compound & space group & experiment & theory & remark & result \\
\hline
V4AlC4 & I4/m & - & DFT (r2SCAN) & - & E$_f$ -0.5 eV atom⁻¹ \\
TiGe$_2$O$_6$ & No. 60 & - & r2SCAN+U & - & V/N 10 A^3/atom \\
Co$_3$NiPt$_5$ & No. 107 & - & DFT (r2SCAN) & - & density 16.54 g/cm^3; decomposition energy ΔE$_d$ (compound minus competing phases) 5 meV atom⁻¹; cohesive energy of the solid 5.39 eV atom⁻¹; electronic density of states at the Fermi level N(E$_F$) 0.85 per eV per atom \\
rhombohedral MoS$_2$ & - & - & r2SCAN+D4 & - & total magnetic moment per atom 0.0 Bohr magnetons per atom \\
Y$_2$Fe$_2$CoIr & No. 12 & - & DFT (r2SCAN) & - & V/N 17 A^3/atom \\
ZnAl$_2$Se$_4$ & No. 156 & - & DFT (r2SCAN) & - & E$_f$ -0.9 eV atom⁻¹ \\
AgCuSF$_6$ & No. 4 & - & r2SCAN+rVV10 & - & density 4.39 g/cm^3; decomposition energy ΔE$_d$ (compound minus competing phases) 55 meV atom⁻¹; cohesive energy of the solid 3.34 eV atom⁻¹ \\
NaLiS & No. 62 & - & AFQMC on cohesion (against r2SCAN+rVV10) & - & change in cohesive energy on going from DFT to auxiliary-field QMC 0.00 eV atom⁻¹ \\
AlPO$_4$ & No. 115 & AlPO4 (hexagonal, P3121): formation enthalpy = -1734 kJ/mol (298.15 K) & DFT (r2SCAN) & - & E$_f$ -2.7 eV atom⁻¹ \\
Cu$_3$HgMnSbO$_6$ & No. 5 & - & r2SCAN+U & - & V/N 13 A^3/atom \\
TiMn & Pm-3m & - & DFT (r2SCAN) & the magnetic order is undecided & highest magnetic moment on any atom 2.51 μB; magnetization 0.39 T; magnitude of the spin polarisation P at the Fermi energy 76 %; energy advantage of parallel spin alignment over the best alternative arrangement 1 meV per magnetic atom \\
Sc2Pd4GaGe & P4/mmm & - & DFT (r2SCAN) & - & density 8.57 g/cm^3; decomposition energy ΔE$_d$ (compound minus competing phases) 60 meV atom⁻¹; cohesive energy of the solid 4.73 eV atom⁻¹; electronic density of states at the Fermi level N(E$_F$) 0.45 per eV per atom \\
BaNb2Co2As4 & P-3m1 & - & DFT (r2SCAN) & - & V/N 20 A^3/atom \\
CaMn$_8$Fe$_{15}$O$_{32}$ & No. 2 & - & r2SCAN+U & - & total magnetic moment per atom 0.8 Bohr magnetons per atom \\
YZrMn$_2$C$_2$(001) slab & No. 115 & - & r2SCAN+rVV10 & perhaps lowered by a distortion & surface energy per unit area 1.8 J/m^2 \\
ZrAg$_3$Si & No. 12 & - & DFT (r2SCAN) & - & V/N 18 A^3/atom \\